{"compound": "2-atom Ir cluster on TiN(111), with a full layer of O in the places of the next N, and H on one O in three", "method": "r2SCAN+rVV10", "remark": "an idealized termination; this method missed its lab check; reactions weren't searched for, so a lower one may exist", "energy of a surface-bond-breaking form relative to the ground-state intact form [eV]": -3.14}
{"compound": "amorphous InGaZnO_x (In/Ga/Zn molar ratio 4/1/1)", "system": "In atom (bonded to 6 O; 3.77 Å from the defect) at an O vacancy (charge 0; the missing O was bonded to 3 In and 1 Ga; nearest metals Ga at 1.5 Å, In at 1.8 Å, In at 2.3 Å, In at 2.8 Å and In at 3.8 Å)", "method": "r²SCAN", "remark": "not checked against measurements; a learned potential made the glass; with the core hole its sign may differ", "initial-state chemical shift of the In 1s binding energy from its mean in the defect-free film [eV]": -0.29, "initial-state indium 1s core-electron binding energy minus that of the same atom without the defect [eV]": 0.14}
{"compound": "amorphous In-Ga oxide (In:Ga = 3:1)", "system": "In atom (bonded to 5 O at 2.05 to 2.24 Å), defect-free, quenched sample 2", "method": "HSE06 on r2SCAN geometries", "remark": "such values missed their lab check, which had only other elements; a learned potential made the glass", "indium-115 quadrupolar coupling C_Q [MHz]": -228}
{"compound": "low-density a-InGaZnO4 model with ρ = 5.53 g·cm⁻³", "system": "Ga atom (bonded to 4 O at 1.80 to 1.91 Å) (the higher in coupling of 2 such), melt-quench model no. 5, without defects", "method": "r2SCAN with semicore states", "remark": "such values missed their lab check; a learned potential made the glass", "nuclear quadrupole coupling constant C_Q of ⁷¹Ga [MHz]": 21.3}
{"compound": "the gas-phase ion-pair formation e⁻ + Si(NCO)3 → Si(NCO)2⁺ + NCO⁻ + e⁻", "method": "CCSD(T)//ωB97X-D3(BJ)", "remark": "not checked against measurements", "thermodynamic threshold energy at 0 K [eV]": 8.82}
{"compound": "the gas-phase dissociative electron attachment e⁻ + dmp → CH2NMe2⁻ + C2H4", "system": "parent molecule: 3-dimethylaminopropyl radical", "method": "ωB97M-V//ωB97X-D3(BJ)", "remark": "not checked against measurements", "thermodynamic threshold energy at 0 K [eV]": 0.92}
{"compound": "Hdmap adsorbed on Cu(111)", "system": "Hdmap: 1-dimethylamino-2-propanol", "method": "optB88-vdW//rev-vdW-DF2", "remark": "the same calculation in rev-vdW-DF2 missed its lab check on binding energies", "harmonic free energy of adsorption at 10 Pa and 200 °C [eV]": 0.38, "harmonic free energy of adsorption at 10 Pa and 300 °C [eV]": 0.65, "harmonic free energy of adsorption at 10 Pa and 400 °C [eV]": 0.91}
{"compound": "CHNH* → HCN* + H* on Mo(321)", "method": "optB88-vdW//rev-vdW-DF2", "remark": "the same calculation in rev-vdW-DF2 missed its lab check", "reaction barrier measured from the adsorbed reactant [eV]": 1.20}
{"compound": "C2H6/Si(110):H, with each top-layer Si bonded to a single H", "system": "coverage 0.80 × 10¹⁴ cm⁻², molecular state", "method": "ωB97M-V//r2SCAN+rVV10", "remark": "not checked against measurements", "binding energy to the surface (negative if bound) [eV]": -0.21}
{"compound": "Ca and Zr co-doped wurtzite AlN (16.7% and 16.7% of cation sites, respectively)", "system": "single-domain (0001) epitaxial film, +1% biaxial strain, alloy modeled by one Al32Ca8Zr8N48 SQS", "method": "r2SCAN+rVV10", "remark": "not checked against measurements", "e33 [C/m2]": 2.01, "e31 [C/m2]": -0.65, "e15 [C/m2]": -0.26, "clamped-film piezoelectric coefficient e31,f [C/m2]": -1.77}
{"compound": "Si substituting for Co at the coincidence interface of B20 CoSi(001) with Ta-terminated WC-type TaN(0001)", "system": "antisite coverage of 1 per 1.54 nm², lattice matching 8:21 (surface cells), θ = 0°, ε(TaN) = -0.5%, -1.5%", "method": "GGA-PBEsol", "remark": "the same calculation in r2SCAN missed its lab check; an idealized interface, with no sites tried inside the TaN; the interface was relaxed in a higher electronic state; the conductor would break within itself first", "Rice–Wang change in the work of separation per antisite atom on the CoSi fracture surface (negative if embrittling) [eV]": -0.80}
{"compound": "gas-phase DEA pathway from CH3CHF2 to the fragment anion CH3⁻ and its neutral counterpart CHF2", "system": "parent molecule: 1,1-difluoroethane", "method": "CCSD(T)//ωB97X-D3(BJ)", "remark": "not checked against measurements", "thermodynamic threshold energy at 0 K [eV]": 4.06}
{"compound": "isolated neutral H–Hg diatomic system", "system": "lowest state found, referenced to the free atoms", "method": "scalar-relativistic r2SCAN", "remark": "not checked against measurements", "interatomic potential energy U(r) at r = 0.7 Å [eV]": 45.10, "interatomic potential energy U(r) at r = 0.8 Å [eV]": 26.70, "interatomic potential energy U(r) at r = 0.9 Å [eV]": 15.87, "interatomic potential energy U(r) at r = 1 Å [eV]": 9.279, "interatomic potential energy U(r) at r = 1.1 Å [eV]": 5.198, "interatomic potential energy U(r) at r = 1.2 Å [eV]": 2.671}
{"compound": "D019 Al3Y", "space_group": "P63/mmc, No. 194", "method": "r2SCAN + Boltzmann transport", "remark": "this method missed its lab check", "a-axis phonon-limited resistivity at 373 K [μΩ-cm]": 30.0, "electron-phonon resistivity at 373 K along [001] [μΩ-cm]": 12.2, "direction-averaged phonon-limited resistivity at 373 K [μΩ-cm]": 20.2}
{"compound": "gaseous AlH(nBu)", "system": "name: butylhydridoaluminium", "method": "PBE0-D3(BJ)//ωB97X-D3(BJ)", "adiabatic ionization energy [eV]": 5.99}
{"compound": "second transition state in the aqueous oxidation of the Si-Si bond of SiF3-Si(SiH3)3 (a cluster model of silicon) by HO2⁻", "system": "3 further explicit waters, etchant at 1 mol/L, multistep oxidation; at this point: 2 Si-O bonds form, Si-Si breaks, O-O breaks and 2 H transfers", "method": "ωB97M-V/SMD//B3LYP-D4", "Wiberg bond index of the Si–Si bond to the leaving group": 0.60, "IAO atomic charge at the Si centre [e]": 1.79, "partial charge on the leaving silicon from intrinsic atomic orbital analysis [e]": -0.22}
{"compound": "a-SiO2 slab with 4.1 surface OH per nm²", "system": "tris(dimethylamino)silane adsorbed on a full inhibitor layer of (dimethylamino)trimethylsilane (bound by SiMe3(NMe2) + H* → SiC3H9* + C2H7N; 2.8 per nm²), supercell area 1.45 nm², p_gas = 10 Pa", "method": "transition-state theory on r2SCAN+rVV10", "remark": "not checked against measurements; one patch of a glass that a learned potential made; the slab has a lower form; with estimated vibrations", "log₁₀ of the equilibrium fractional surface coverage of the undissociated molecule at 250 °C, reactions excluded": -9.2}
{"compound": "diamond-cubic Ge", "space_group": "Fd-3m", "system": "N on Ge's site, at the measured lattice, charge 0, spin 1/2, about C3v symmetry, nucleus: Ge with 4 Ge at 2.44 to 2.49 Å, 2.49 Å from the atom with the most spin, mean of 6 alike", "method": "PBEsol on HSE06 geometries", "remark": "probably depends on the cell's size; sensitive to the k-mesh; rough, as it's sensitive to the k-mesh; the isotropic part lacks core polarization", "a_iso(⁷³Ge) [MHz]": -8.13, "⁷³Ge axial hyperfine parameter b (defined by A∥ = a + 2b) [MHz]": -0.49}
{"compound": "gas-phase reaction Pt(MeCp)Me3 + HF → Pt(MeCp)Me2F + CH4", "method": "PBE0-D3(BJ)", "size of the imaginary frequency along the reaction coordinate at the transition state [cm⁻¹]": 992, "d(F-H) of the breaking bond in the transition state [Å]": 1.248, "d(Pt-C) of the breaking bond in the transition state [Å]": 2.323, "transition-state C-H bond length (bond being formed) [Å]": 1.327, "transition-state Pt-F bond length (bond being formed) [Å]": 2.246}
{"compound": "single F atom inserted into amorphous Ta2N", "system": "ensemble average over cells, no zero-point contribution", "method": "RPBE on rescaled r2SCAN geometries", "remark": "not checked against measurements; a cell of the glass isn't fully settled; a most stable site has a host atom moved to another place, and a lower one may have been missed; for H in metallic glasses such barriers are mostly above the measured ones; a learned potential made the glass", "diffusion barrier [eV]": 2.70}
{"compound": "Pt(111)/amorphous HfO2/Pt(111) stack", "system": "model's only Hf atom bonded to six O and two Pt in the amorphous HfO2 in a stack", "method": "PBEsol on r2SCAN geometries", "remark": "atoms' shifts narrowly missed their lab check; one small model of the interface; the stack has a lower, rebuilt form; the shift's zero is unsure by a few tenths of an eV; the frozen core made Hf's shifts 21% too large in test molecules", "initial-state Hf 4f binding-energy shift (relative to the mean line 3 to 5.5 Å from the metal in the amorphous HfO2) [eV]": 0.27}
{"compound": "m-ZrO2(-111) hydroxylated with 4.5 bridging OH nm⁻²", "system": "tricarbonyl(trimethylenemethane)ruthenium adsorbed on a full inhibitor layer of butanal (bound by butanal + H* → C4H9O*; 3.0 per nm²), 1.33 nm² periodic slab model", "method": "optB88-vdW//r2SCAN+rVV10", "remark": "not checked against measurements", "molecular ΔE_ads (negative for binding) [eV]": -0.75}
{"compound": "Cu3Au-type PdCu3", "method": "r2SCAN + Boltzmann transport", "remark": "this method missed its lab check", "phonon contribution to the electrical resistivity at 295 K [μΩ-cm]": 2.74, "phonon contribution to the electrical resistivity at 373 K [μΩ-cm]": 3.50, "phonon contribution to the electrical resistivity at 673 K [μΩ-cm]": 6.18}
{"compound": "an isolated pair of neutral K and Te atoms", "system": "lowest electronic state found, relative to the separate atoms", "method": "scalar-relativistic ωB97M-V", "remark": "not checked against measurements", "interatomic potential energy U(r) at r = 0.6 Å [eV]": 1018.5, "interatomic potential energy U(r) at r = 0.7 Å [eV]": 608.0, "interatomic potential energy U(r) at r = 0.8 Å [eV]": 385.9, "interatomic potential energy U(r) at r = 0.9 Å [eV]": 257.4, "interatomic potential energy U(r) at r = 1 Å [eV]": 176.5, "interatomic potential energy U(r) at r = 1.1 Å [eV]": 122.4}
{"compound": "the gas-phase abstraction Cu(acac)2 + OH → Cu(CH3C(O)CHC(CH2)O)(acac) + H2O", "system": "acac: acetylacetonate", "method": "ωB97M-V//ωB97X-D3(BJ)", "Eckart tunneling coefficient of the highest-lying transition state at 100 °C": 1, "Eckart tunneling coefficient of the highest-lying transition state at 200 °C": 1, "Eckart tunneling coefficient of the highest-lying transition state at 300 °C": 1, "Eckart tunneling coefficient of the highest-lying transition state at 400 °C": 1}
{"compound": "a-Ga-Zn-O (cation ratio Ga:Zn = 1:2)", "system": "O atom (bonded to 1 Ga and 3 Zn; 3.47 Å from the defect) at interstitial H (charge -1; as a hydroxyl; nearest metals Ga at 2.3 Å, Ga at 2.5 Å, Ga at 2.6 Å, Zn at 3.1 Å and Zn at 3.1 Å)", "method": "r²SCAN", "remark": "not checked against measurements; a learned potential made the glass; metals trap two of the electrons, and in HSE06 such forms are almost never as stable as charge +1; without the cell's charged background, about 0.2 eV higher per unit of positive charge; with the core hole its sign may differ", "initial-state chemical shift of the O 1s binding energy from its mean in the defect-free film [eV]": 0.68, "initial-state oxygen 1s core-electron binding energy minus that of the same atom without the defect [eV]": -0.23}
{"compound": "Ce-doped m-HfO2 (P21/c), 6.25 cat% Ce", "system": "in-plane lattice fixed to the polar phase's (111) plane at +3% biaxial strain, most stable orientation of this phase, one Hf30Ce2O64 special quasirandom structure", "method": "HSE06 on r2SCAN+rVV10 geometries", "remark": "not checked against measurements", "calculated energy gap (counting any defect levels) [eV]": 4.2}
{"compound": "iron monoaluminide(110) slab", "space_group": "Pm-3m, No. 221", "system": "16.1 Å thick slab, relaxed (1×1) surface cell, cleaved between planes 2.01 Å apart, both surfaces terminated by Fe and Al", "method": "r²SCAN", "remark": "a lower, probably false magnetic state was set aside", "vacuum work function [eV]": 4.7}
{"compound": "Rh", "space_group": "Fm-3m", "system": "free-standing 1.76 nm thick (111) film, 8 atomic layers", "method": "r²SCAN", "remark": "this method missed its lab check on elements' work functions; the relaxation wasn't fully converged; magnetic here, unlike the bulk, perhaps spuriously", "work function [eV]": 5.14}
{"compound": "isolated neutral Rb–Ir diatomic system", "system": "lowest state found, referenced to the free atoms", "method": "scalar-relativistic LDA", "remark": "not checked against measurements", "interatomic potential energy U(r) at r = 0.35 Å [eV]": 9652.4, "interatomic potential energy U(r) at r = 0.4 Å [eV]": 6640.3, "interatomic potential energy U(r) at r = 0.45 Å [eV]": 4673.7, "interatomic potential energy U(r) at r = 0.5 Å [eV]": 3315.1, "interatomic potential energy U(r) at r = 0.6 Å [eV]": 1751.6, "interatomic potential energy U(r) at r = 0.7 Å [eV]": 1003.1}
{"compound": "Al in place of Hf paired with a vacancy of O at the head-to-tail 90° domain wall on (011) in polar orthorhombic (Pca21) HfO2", "system": "a twin that exchanges b and c, by the operation (a,c,b), charge +1, defect at (0, 0, 0) and (0.25, -0.25, -0.25) of the non-polar parent's cell, 3-fold O site, one defect per 74 Å² of wall, wall moving with oxygen staying in its cation tetrahedron", "method": "PBEsol on r2SCAN+rVV10 geometries", "remark": "not checked against measurements; the periodic cell distorts the wall's potential step; the wall slides freely from some places; only estimated from the clean wall's barrier; uncorrected for its images' field, which can attract the wall", "overall migration barrier of the domain wall past the defect in the easier direction [eV]": 0.861, "largest overall uphill energy for the domain wall to get past the defect, harder of the two directions [eV]": 0.861}
{"compound": "the gas-phase dissociative ionization e⁻ + Ga(OEt) → Ga⁺ + OEt + 2 e⁻", "method": "B2GP-PLYP-D3(BJ)//ωB97X-D3(BJ)", "remark": "not checked against measurements; a structure keeps a stray imaginary mode", "thermodynamic threshold energy at 0 K [eV]": 10.09}